an O vacancy with added N near the interface of amorphous SiO2 on amorphous InGaZnO4 (model 2), 1.8 Å into the amorphous SiO2 from interface 2
functional: HSE06
remark: one site in one model; this method missed its lab check
transition level above valence band of amorphous InGaZnO4 (+3/+2): 0.53 eV
transition level above valence band of amorphous InGaZnO4 (+2/+1): 1.13 eV
transition level above valence band of amorphous InGaZnO4 (+1/0): 1.62 eV
transition level above valence band of amorphous InGaZnO4 (0/-1): 2.12 eV

fcc Ir (space group Fm-3m), Zn on Ir's site
functional: PBEsol
remark: this method missed its lab check
relaxation volume: -0.6 Å³
slope of the formation energy with tensile biaxial strain in the (111) plane: 21 meV/%
slope of the formation energy with tensile strain under uniaxial stress along [100]: 6 meV/%

SiClF2(ads) → SiF2(ads) + Cl(ads) on Si-terminated IrSi(011) (axes b < a < c)
functional: harmonic transition-state theory on rev-vdW-DF2
remark: this method missed its lab check on barriers
log10 of the forward rate constant in s⁻¹ (200 °C): 12.3
log10 of the forward rate constant in s⁻¹ (300 °C): 12.4
log10 of the forward rate constant in s⁻¹ (400 °C): 12.4
log10 of the backward rate constant in s⁻¹ (300 °C, per site at unit coverages): 7.5

vacancy-compensated Ca-doped Pca2₁ HfO2, Ca on 6.25% of cation sites and vacancies on 3.12% of O sites, (001) film, 0% biaxial strain, Hf30Ca2O62 SQS cell, single domain, axis 1 = long axis, axis 3 ∥ P (fluorite reference)
functional: r2SCAN
remark: not checked against measurements
elastic constant C11: 353 GPa
elastic constant C22: 378 GPa
elastic constant C33: 384 GPa
elastic constant C23: 127 GPa
elastic constant C13: 109 GPa
elastic constant C12: 138 GPa

substitutional N on the O site in amorphous In-Zn-O (In:Zn = 5:1), O site, original bond lengths 1.90 Å (Zn), 2.09 Å (In), 2.22 Å (In)
functional: HSE06
remark: a learned potential made the glass; not checked against measurements, and a related check on crystals missed; a single hole may be bound too weakly; one site in one model
transition level below conduction band (+1/0): -0.16 eV
transition level below conduction band (0/-1): -0.38 eV
transition level above valence band (+1/0): 2.19 eV
transition level above valence band (0/-1): 2.40 eV

gas-phase dissociation C7F8 → C7F7 (SMILES F[C](F)c1c(F)c(F)c(F)c(F)c1F) + F, parent molecule: octafluorotoluene
functional: B2GP-PLYP-D3(BJ)//ωB97X-D3(BJ)
remark: not checked against measurements; spin-contaminated
bond dissociation energy at 0 K: 5.12 eV

α-phase Al2O3(0001) surface after hydroxylation, with an areal density of bridging OH of 15.3 nm⁻², reaction O-AlMe(OiPr)* → O-AlHMe* + Me2C=O (β-hydride elimination; following O-H* + AlMe2(OiPr) → O-AlMe(OiPr)* + CH4; the grafted Al is bonded to one O and one OH of the surface), cell cross-section 1.37 nm² parallel to the surface
functional: transition-state theory on r2SCAN+rVV10
remark: not checked against measurements; a lower path may exist; the products lie above the transition state
log10 of the rate constant of crossing the barrier in s⁻¹ (100 °C): -15.9
log10 of the rate constant of crossing the barrier in s⁻¹ (200 °C): -9.7
log10 of the rate constant of crossing the barrier in s⁻¹ (300 °C): -5.6
log10 of the rate constant of crossing the barrier in s⁻¹ (400 °C): -2.7

interstitial Li in amorphous Ru50Ta50, initially placed in the largest voids and relaxed, averaged over sites
functional: PBEsol on r2SCAN geometries
remark: not checked against measurements; a learned potential made the glass; some hops end in hardly any well
solution energy at the easiest hop's saddle (against bulk Li): 1.77 eV

rearranged fluorinated (10-10)-oriented wurtzite ZnO surface with F, after adsorption of 1.5 × 10¹⁴ HF molecules/cm², simulation cell with a 1.34 nm² cross-section parallel to the surface
functional: r2SCAN+rVV10
remark: a rebuilt layer, which a real surface needn't reach; from a provisional projection
mean H-O ICOHP (added H bonded to 1 O): -9.39 eV
mean H-O bond order ICOBI (added H bonded to 1 O): 0.79

the gas-phase dissociation CuCp(py) → Cu(py) + Cp, py: pyridine
functional: B2GP-PLYP-D3(BJ)//ωB97X-D3(BJ)
remark: not checked against measurements
bond dissociation energy at 0 K: 3.44 eV

gas-phase reaction SiCl2(CH3)2 → SiCl(CH2)(CH3) + HCl
functional: PBE0-D3(BJ)
remark: not checked against measurements
reaction enthalpy at 298 K: 335.3 kJ/mol
reaction entropy at 298 K and 1 bar: 153 J/(mol K)

Mo_5/β-Si3N4(10-10), NH2 density 4.5 nm⁻², NH density 4.5 nm⁻², lowest-energy structure found, unreacted with the surface
functional: rev-vdW-DF2
remark: the same calculation in r2SCAN+rVV10 missed its lab check
energy per atom relative to the bulk metal: 2.73 eV
binding energy per atom against free atoms (positive if bound): 4.03 eV

dinickel silicide (space group Pnma, No. 62), Ni excess of 0.2 at.%
functional: r2SCAN + dilute-defect thermodynamics
remark: this method missed its lab check on diffusion in compounds; a lower path may exist
effective activation energy at 300 °C of diffusion by the divacancy, formation plus migration (along b): 2.53 eV

reaction RuCp2* + O* → Ru(cyclo[CCHCHCHCH])(Cp)* + OH* on Ru(0001)
functional: optB88-vdW//rev-vdW-DF2
remark: the same calculation in rev-vdW-DF2 missed its lab check
activation barrier from the separately adsorbed reactants: 0.83 eV

amorphous SiO2 with 4.1 OH per nm², reaction O-H* + MoO2Cl2 → O-MoO2Cl* + HCl at a full inhibitor layer of acetic acid (bound by AcOH + OH* → C2H3O2* + H2O; 3.4 per nm²), less one molecule per cell,, 1.45 nm² cell
functional: r2SCAN+rVV10
remark: an unconfirmed saddle; one patch of a glass that a learned potential made; the slab has a lower form
reacting H-Cl distance at the transition state: 1.48 Å
reacting Mo-O distance at the transition state: 2.04 Å
reacting O-H distance at the transition state: 1.28 Å
reacting Mo-Cl distance at the transition state: 2.85 Å

a-InGaZnO4 (low density, 5.53 g/cc), In atom (bonded to 4 O; to 5 O without the defect; 2.33 Å from the defect) at an O vacancy holding one H (charge +1; as H on metal; the missing O was bonded to 1 In, 1 Ga and 2 Zn; nearest metals Ga at 1.9 Å, Zn at 2.0 Å, In at 2.3 Å, Zn at 2.6 Å and Ga at 3.5 Å)
functional: r2SCAN
remark: such values missed their lab check, which had only other elements; a learned potential made the glass
quadrupole coupling C_Q of ¹¹⁵In: -187 MHz
field-gradient asymmetry η: 0.62

NbAs (space group I41md), free-standing 0.59 nm thick (001) film, 4 atomic layers, unlike faces with the top one Nb-terminated, with 8.3 O atoms/nm² adsorbed in an ordered layer on the top face, 300 K, current along the less conductive in-plane <100> axis
functional: RPBE on rescaled r2SCAN geometries
remark: not checked against measurements
ballistic conductance per width: 2.88 G₀/nm
ballistic conductance per cross-sectional area: 0.376 ×10¹⁵ S/m²
ratio to the bulk's ballistic conductance per area: 7.03
ratio to the bulk's conductivity (at the same constant relaxation time): 5.74
ratio to the clean film's ballistic conductance (along the same crystal direction): 1.04

electron-induced dipolar dissociation of gaseous CHClBr2 into H⁻ and CClBr2⁺
functional: r2SCAN-D4//ωB97X-D3(BJ)
remark: not checked against measurements
thermochemical threshold energy at 0 K: 10.90 eV

otherwise adsorbate-free Si(001)-(2×1), reaction Si2H5* → SiH2* + SiH3* (decomposition of an adsorbed fragment; the group's SiH3 moves to a surface Si atom that is three or more bonds from its site, and its Si atom bonds to a surface Si atom that is bonded to its site) at neighbouring atoms of two dimers in one row (Si-Si2H5 and Si-H), cell cross-section 2.36 nm² parallel to the surface
functional: RPBE//r2SCAN+rVV10
remark: not checked against measurements; a bare dimer is flat rather than buckled in some state; its electronic state is in doubt
reaction energy (to the product, at the best site found): -0.71 eV

untwisted (0°) bilayer InSe under in-plane interlayer translation from AbbA BccB to AbbA CaaC, under +1% biaxial strain, stacking listed bottom to top, anions in uppercase
functional: r2SCAN+rVV10
remark: not checked against measurements
lattice constant (fixed at the lone layer's with this strain): 4.045 Å
change in the electrostatic potential step (vacuum above minus below): -7.0 mV
switchable 2D polarization (half the magnitude of the change in the vertical dipole per area): 0.031 pC/m
interlayer binding energy: 14.73 meV/Å²
sliding barrier: 20.26 meV per unit cell
sliding barrier per area: 1.430 meV/Å²

wurtzite gallium mononitride (space group P63mc, No. 186), Ru in an interstitial position
functional: r2SCAN
remark: this charge state isn't settled
distance from the Ru atom to its nearest neighbour, N (charge 0): 1.83 Å

orthorhombic antipolar ZrO2 (space group No. 61, Pbca) containing scandium on 6.25% of its cation sites and charge-balancing oxygen vacancies on 1.56% of its O sites, epitaxially strained to the (001) plane of the polar phase at -1% biaxial strain, in its own lowest-energy orientation, single Zr30Sc2O63 SQS
functional: r2SCAN+rVV10
remark: not checked against measurements
shortest edge of the pseudocubic cell: 5.009 Å
middle edge of the pseudocubic cell: 5.118 Å
longest edge of the pseudocubic cell: 5.208 Å

amorphous 2:1:3 indium-gallium-zinc oxide, In atom (bonded to 5 O; 3.78 Å from the defect) at an O vacancy (charge 0; the missing O was bonded to 2 In and 2 Zn; nearest metals Zn at 1.6 Å, In at 1.7 Å, In at 2.4 Å, Zn at 2.4 Å and Zn at 3.7 Å)
functional: r2SCAN
remark: not checked against measurements; a learned potential made the glass; with the core hole its sign may differ
initial-state In 1s binding-energy shift (relative to its element's mean in the defect-free film): 0.18 eV
initial-state In 1s binding-energy shift (relative to the same atom without the defect): -0.13 eV

wurtzite AlN with Lu on 33.3% of the cation sites, (0001) film at -3% biaxial strain, one quasi-random Al32Lu16N48 cell, single domain
functional: PBEsol
remark: the same calculation in r2SCAN+rVV10 missed its lab check
piezoelectric constant d33,f of a clamped film (along its normal): 4.96 pm/V